First-principles data

| Formula | Symmetry | Case | Theory | Remark | Mean transverse normal strain [%] |
|---|---|---|---|---|---|
| Co2Cu2Al | Imm2 | -0.5% uniaxial strain along [100] | PBEsol | doubtful | 0.187 |